PBEsol run on (001) rocksalt tantalum carbide surface (Fm-3m, cubic), 8.9 Å thin film finished: surface formation energy = 1.9 J m⁻²; vs measured: TaC (phase not stated): mean surface energy 1.29 J/m² (1373 K)